SrPtSi in P2_13, no. 198, r2SCAN-optimized geometry by LAK + Boltzmann transport with a constant mean free path (remark: the same calculation in r2SCAN missed its lab check) => nH(295 K) from the magnitude of the mean Hall coefficient 0.541 ×10²² cm⁻³, μH/λ at 295 K (mean free path λ in nm) 2.83 cm²/Vs
c-Si, point defect Cu_{i}, net magnetization 0 μB (q = +1), 1 μB (q = 0) by DD-r²SCAN => ε(0/1+) − Ev 0.96 eV, donor ionization energy (0/1+) 0.19 eV [lab value: Si (Fd-3m): defect level below the conduction band 0.15 eV (for Cu, donor, interstitial Cu)]
interstitial H in amorphous In-Ga-Zn oxide (In:Ga:Zn = 10:1:1), 177-atom sample no. 6 by r2SCAN (remark: a learned potential made the glass; the activation energy is too high, to judge by measurements) => percolation barrier for migration, referenced to the deepest site, charge +1 1.35 eV
wurtzite GaN with B on 4.17% of the cation sites, (0001) film at -1% biaxial strain, one quasi-random Ga46B2N48 cell by r2SCAN (remark: not checked against measurements) => electromechanical coupling factor kt² 0.7 %
polar orthorhombic (Pca21) ZrO2 with Ti on 6.25% of the cation sites, (001) film at -1% biaxial strain, one quasi-random Zr30Ti2O64 cell by r²SCAN+rVV10 => unit-cell volume per cation site 33.14 Å^3, average anion off-centering along the polar direction, relative to the fluorite sites 0.294 angstrom, average in-plane stress (positive = tensile, negative = compressive) -4.5 GPa
In-Ga-Zn oxide (amorphous, 1:3:2 metal atomic ratio), O atom (neighbours Ga at 1.85 Å (which has 4 O), Ga at 1.87 Å (4 O), Zn at 2.14 Å (3 O), Zn at 2.31 Å (4 O); 2.53 Å from the defect) at an O vacancy (charge 0; the missing O was bonded to 1 Ga and 3 Zn; nearest metals Zn at 1.4 Å, Ga at 1.6 Å, Zn at 2.0 Å, Zn at 2.0 Å and Ga at 3.1 Å), broadened by 1 eV, energy scale aligned to the experimental peak of ZnO by LAK with a full core hole on r²SCAN geometries (remark: such values missed their lab check; a learned potential made the glass) => O K-edge onset energy (σ = 0.25 Mb) 532.80 eV, center of gravity of the O K-edge absorption from 528 to 548 eV 538.41 eV, position of the 1st of 2 absorption peaks at the O K edge 535.2 eV, O K-edge absorption peak energy (2nd of 2 peaks) 546.9 eV
H interstitial in amorphous In-Ga-Sn-O (In:Ga:Sn = 4:1:1), realization no. 1 of the 155-atom cell by HSE06 (relaxed in HSE06) (remark: a learned potential made the glass; the activation energy is too high, to judge by measurements) => percolation barrier for migration, referenced to the deepest site, charge +1 1.46 eV
interstitial O2 molecule in a-InGaZnO of composition In:Ga:Zn = 3:1:2, site bordering a void, molecular O2 with S = 1 for q = 0, O–Zn bond length 2.45 Å, other O without metal bonds by DD-PBE0 (remark: a learned potential made the glass; not checked against measurements, and a related check on crystals missed; one site in one model; includes a lasting rearrangement of the glass) => effective correlation energy U -0.06 eV
(0001)-oriented α-Al2O3 with its surface hydroxylated to 15.3 bridging OH per nm², C atom (in C7H9Ru; bonded to 3 C and Ru) of the adsorbed product of the step O-H* + Ru(EtCp)2 → O-Ru(EtCp)* + EtCpH, adsorbed at a surface density of 0.73 × 10¹⁴ per cm² by PBEsol ΔSCF on r²SCAN+rVV10 geometries (remark: its lab check passed, but had no case like this; the product may have lower forms) => C 1s core-level binding energy (CLBE, from the surface's pre-adsorption vacuum level, aligned to one measured peak) 288.93 eV
subsurface interstitial C under the Ru/Si-terminated CsCl-type RuSi(110) surface, C coverage of 1.4 atoms/nm², most favorable site at most 2.15 Å beneath the surface by rev-vdW-DF2 => maximum relaxation distance of any host atom 0.49 angstrom, elastic energy of the host crystal 1.07 eV
(0001)-oriented β-Si3N4 covered by OH and NH species at respective areal densities of 6.0 and 6.0 per nm², etch step (*N)2(*NH)Si(OH) + HF(g) + NH3(g) → (*N)(*NH)SiF(OH) + *NH + NH3(g) (HF breaking the Si-N back bond (to *N), with NH3 as the proton's relay), lateral cell size: 1.50 nm² by r²SCAN+rVV10 (remark: one edge is a state of the slab's back; the surface is metastable, as it has a lower form) => position of the slab's highest filled level prior to reaction, with the vacuum level set to zero -6.62 eV, lowest unoccupied level of the slab relative to the vacuum level before reaction -1.99 eV, slab HOMO energy vs. vacuum after reaction, with any gas-phase product removed -6.40 eV, bottom of the slab's unoccupied states relative to vacuum at the end of the step, with any evolved gas removed -1.76 eV
gaseous Rh(OH)2, name: dihydroxorhodium by ωB97M-V//ωB97X-D3(BJ) (remark: a ground state's spin is unsure) => energy change of the cation on relaxation from the neutral geometry -0.33 eV
OH-terminated amorphous SiO2 (4.1 OH nm⁻²), reaction O-[C3H9Si]* + AlCl3 → O-AlCl2* + [C3H9Si]Cl at a full inhibitor layer of (dimethylamino)trimethylsilane (bound by SiMe3(NMe2) + H* → SiC3H9* + C2H7N; 2.8 per nm²), 1.45 nm² periodic slab model by rev-vdW-DF2//r²SCAN+rVV10 (remark: not checked against measurements; one patch of a glass that a learned potential made; the slab has a lower form) => transition-state energy relative to the separated reactants 0.42 eV, activation barrier from the adsorbed state 1.12 eV, reaction energy to the adsorbed products, relative to the separated reactants -0.25 eV, reaction energy from the separated reactants to the separated products 0.06 eV
Ti(CH3CH(CH3)O)3 on Al-terminated Al3Ti(110) by RPBE//rev-vdW-DF2 (remark: the same calculation in rev-vdW-DF2 missed its lab check) => formation energy relative to Ti(s), CH4(g), H2O(g) and H2(g) 4.16 eV
surface step W(OH)* + H* → W* + H2O* over Si-terminated WSi2(112) (tetragonal phase) by RPBE//rev-vdW-DF2 (remark: the saddle is only one stage's, and another may be higher; DFT didn't follow the whole path) => activation energy relative to the separately adsorbed reactants 2.59 eV
hexagonal La2O3 in P-3m1, Cl on O's site, on the 1a site with 6 La + 6 O neighbours at a mean 2.94 Å by r²SCAN with HSE06 band edges (remark: a lower state may be missing; a further charge may be stable; this method missed its lab check) => highest stable charge state 1 e
the reaction Ru(tmm)(CO)3(g) + 2 N2H4(g) → Ru(s) + 4 HCN(g) + 3 CO(g) + 5 H2(g), tmm: trimethylenemethane by CCSD(T) with measured sublimation enthalpies => enthalpy of reaction at 298 K 4.04 eV
MoSi2 in I4/mmm, Au migration by the vacancy mechanism, on Mo's site, paired with a vacancy of Mo by RPBE on r²SCAN geometries (remark: not checked against measurements; may not be converged with the cell's size) => solute–vacancy binding energy (positive = attractive) 0.35 eV
InGaZnO4:Hf (R3m) at a doping concentration of 7.7×10²⁰ cm⁻³ (6.25% of In replaced), crystal with Ga and Zn in separate layers, periodic array of neutral dopants, at the undoped r2SCAN lattice, site symmetry 3m, no spin-orbit coupling by TASK on r²SCAN geometries (remark: the same calculation in HSE06 missed its lab check; another form is close in energy, and other methods may prefer it) => εF − εv 3.570 eV, doping-induced increase in optical bandgap 0.902 eV, electron optical mass 0.407 m_0, ωp (unscreened) 1.61 eV
a shorted capacitor of tetragonal (P4mm) BaTiO3 (001) between SrO-ended SrRuO3(001) electrodes, 17 cation planes thick, ending in TiO2, at -2% biaxial strain, cubic perovskite SrRuO3 strained to fit the film, abrupt single-domain model by RPBE on r²SCAN+rVV10 geometries (remark: not checked against measurements; sensitive to spin; a band edge is near the Fermi level in r2SCAN+rVV10, so carriers may spill into the film) => electric field across the film thickness (negative when opposing the polarisation) -3.4 MV/cm
single H atom inserted into amorphous Ta4N5, single cell, lowest-energy site, Ta neighbors at 2.01, 2.24 and 2.31 Å, no ZPE by RPBE on rescaled r²SCAN geometries (remark: not checked against measurements; a learned potential made the glass) => dissolution energy per atom from gaseous H2 at the most stable site 0.02 eV
gas-phase dissociative ionization e⁻ + Cu(acac) → Cu + acac⁺ (rearranged) + 2 e⁻, acac: acetylacetonato by r²SCAN-D4//ωB97X-D3(BJ) (remark: not checked against measurements) => thermochemical onset at 0 K 11.89 eV
Be-doped zinc-blende ZnO (50% of cations replaced), stress-free, Zn24Be24O48 SQS supercell, one configuration by r²SCAN+rVV10 => unit-cell volume per cation site 17.99 Å^3
Al-doped rutile TiO2 with 2 Al replacing Ti and 1 O vacancy per 16 formula units, epitaxial (100) film at a biaxial strain of +1%, most stable of the arrangements tested, P1 structure, in the ideal rutile frame by r²SCAN+rVV10 (remark: not checked against measurements; the rutile cell can't hold a distortion that may lower it; undoped rutile TiO2 comes out much too soft; includes local shifts around the defects) => avg. Ti polar shift ∥ a 0.034 angstrom, site-averaged Ti polar displacement δb 0.035 angstrom, avg. Ti polar shift ∥ c 0.032 angstrom
In-Ga-Zn oxide (amorphous, 3:2:1 metal atomic ratio), Ga atom (bonded to 4 O; 3.19 Å from the defect) at an O vacancy holding one H (charge +1; as H on metal; the missing O was bonded to 2 In and 1 Zn; nearest metals In at 1.9 Å, Zn at 2.3 Å, In at 2.6 Å, Ga at 2.9 Å and Ga at 3.3 Å) by r2SCAN (remark: such values missed their lab check; a learned potential made the glass; includes a lasting rearrangement of the glass; the sign means little, as η is near 1) => ⁷¹Ga NMR quadrupolar coupling parameter C_Q -9.8 MHz, η (EFG) 0.94
AlN in the amorphous state, one Ar atom, at the migration bottleneck of one model cell, inside a ring containing 6 Al and 6 N, centre 1.91 Å from the nearest atom of the guest-free glass, minimum guest–host distance 2.25 Å (Ar–Al) by r²SCAN+rVV10 (remark: a learned potential made the glass; bonds of the glass change; a lower path may be missing) => site-to-site jump distance across the barrier 4.8 angstrom, largest net host-atom displacement for the hop across the barrier 0.4 angstrom, single-jump Ea from the less stable side (coarser settings) 0.66 eV, activation energy for that single hop out of the deeper well (coarser computational settings) 3.20 eV
CH3Cl adsorbed on N/Ti-terminated TiN(100) by rev-vdW-DF2 (remark: this method missed its lab check on binding energies) => harmonic free energy of adsorption at 10 Pa and 200 °C 0.63 eV, harmonic free energy of adsorption at 10 Pa and 300 °C 0.84 eV, harmonic free energy of adsorption at 10 Pa and 400 °C 1.05 eV
polar o-HfO2 co-doped on the cation sublattice with Y (6.25%) and Ta (6.25%), (001) film, 0% epitaxial strain, one Hf28Y2Ta2O64 SQS supercell by r²SCAN+rVV10 => effective coordination number of Y 6.8, mean interatomic distance from Y to its bonded neighbors 2.256 angstrom, effective coordination number of Hf 6.8, mean interatomic distance from Hf to its bonded neighbors 2.132 angstrom, effective coordination number of Ta 6.6, mean interatomic distance from Ta to its bonded neighbors 2.046 angstrom
rutile TiO2 with 4 Ta_Ti + 1 V_Ti per 12 f.u., Pm-symmetry configuration, lowest in energy of those found, stress σ = 0 by r²SCAN+rVV10 (remark: not checked against measurements; the rutile cell can't hold a distortion that may lower it) => fraction of O character at the top of the valence band 0.98, relative contribution of Ti orbitals to the CB edge 0.92, relative contribution of O orbitals to the CB edge 0.05
reaction 1/2 [NiCl2]2(g) + 3/2 SiH4(g) → NiSi(s) + 1/2 SiCl4(g) + 3 H2(g) by rev-vdW-DF2 (remark: this method missed its lab check, putting depositions too far uphill) => electronic reaction energy ΔEr -3.68 eV, Gibbs free energy of reaction at 200 °C and 1 bar partial pressure of each gas -4.23 eV, Gibbs free energy of reaction at 300 °C and 1 bar partial pressure of each gas -4.33 eV, Gibbs free energy of reaction at 400 °C and 1 bar partial pressure of each gas -4.43 eV
SiMeCl3 adsorbed on bare Rh(111), adsorbed as the whole molecule, 1.01 per square nanometre by vdW-DF2 (remark: the same calculation in r2SCAN+rVV10 missed its lab check; at best metastable, as a reacted form is lower in r2SCAN+rVV10) => E_ads (negative for stable adsorption) -0.47 eV
alpha-SnO in P4/nmm, no. 129, point defect F_{O}, best-case growth conditions for incorporation, μ_F = -3.67 eV and μ_O = -2.93 eV with the elemental standard states as zero by r²SCAN+rVV10 with HSE06 band edges (remark: an unsure finite-size correction; not checked against measurements) => formation energy at the VBM for charge state +1 0.28 eV, formation energy ΔEf with the Fermi level at the center of the bandgap 0.42 eV